Calculated properties

aqueous Si-O bond rupture in the Si(NHSiH$_3$)(OSiH$_3$)(OH)-OSiH$_3$ cluster model of Si oxynitride with H$_3$PO$_4$ as the etching species, 3 further explicit waters, etchant at 1 mol/L, associative path; ωB97M-V/SMD//B3LYP-D4 (remark: this method missed its lab check); activation free energy at 25 °C (largest rise from the reactants or any earlier minimum): 65.9 kJ/mol; log10 of the per-bond transition state theory rate in s⁻¹ at 25 °C in 1 M etchant: 1.3; log k$_2$ (Eyring, per bond, k$_2$ in M⁻¹ s⁻¹, 25 °C, infinite dilution): 1.3
one Y atom on free-standing graphene with a divacancy whose 4 rim atoms are replaced by N and O in turn; HSE06+rVV10 on r2SCAN+rVV10 geometries (remark: the same calculation in r2SCAN+rVV10 missed its lab check); adsorption energy at the most stable site, relative to the isolated atom (positive = bound): 6.32 eV; E$_{TS}$ (through-sheet penetration, free atom = 0): -4.35 eV; energy change from an adatom on the pristine sheet to the most stable site: -4.63 eV; relative energy of the pass-through transition state (zero: adatom on pristine sheet): -2.66 eV
one adsorbed P atom on an Ir(111) substrate; PBEsol (remark: the same calculation in r2SCAN+rVV10 missed its lab check on barriers); hopping diffusion barrier E$_{hop}$ along the lowest-barrier direction: 0.514 eV
InAs (F-43m) with Sn replacing 3.7% of the In atoms (6.6×10²⁰ cm⁻³), periodic array of neutral dopants, at the undoped r2SCAN+rVV10 lattice, no spin-orbit coupling; TASK on r2SCAN geometries (remark: the same calculation in HSE06 missed its lab check); calculated bandgap shift upon doping, measured between the host-like band edges: -0.111 eV